Computed values

SrCoGe2O6 (No. 15)
functional: r2SCAN+rVV10
remark: doubtful: it includes the strain energy of another functional's geometry
energy of formation: -2.09 eV/atom

(10-11)-oriented Mg3Zr2 surface (No. 166), slab thickness = 11.0 Å
functional: HSE
density of states within about 0.2 eV of the Fermi level: 0.632 states/eV per atom

Ti5Mo (No. 2)
functional: r2SCAN+SOC
energy of formation: -0.02 eV/atom

YSc7N8 (No. 225), neutral Y on the Sc site (site 2 of 2), relative to the pure elements, supercell of 32 atoms
functional: LDA
defect formation energy: 1.33 eV

(010)-oriented Fe4Co3PtNi2 surface (No. 38), slab thickness = 5.4 Å
functional: GGA-PBEsol
work function: 4.85 eV

Ti4Pd5Zn (No. 123), neutral Zn on the Ti site (site 1 of 2), relative to the pure elements, supercell of 40 atoms
functional: GGA-PBEsol
defect formation energy: -0.06 eV

Li2MnBr5 (Cm), Ge substituting for Mn, 1 in 4
functional: r²SCAN
substitution energy: 1.89 eV

UNi2P2 (I4/mmm), (100) surface, 5.6 Å film
functional: PBEsol+SOC
remark: doubtful
density of states within about 0.2 eV of the Fermi level: 1.464 states/eV per atom
largest spin moment on one atom: 2.003 μB
largest orbital moment on one atom, in size: 2.254 μB